Calculated properties

As16 S17 (#1) / r2SCAN+rVV10 / magnetic moment 0.00 μB per atom
Ag1 Pd3 S4 (100) surface (#84) / r2SCAN+rVV10 / surface energy 0.96 J/m²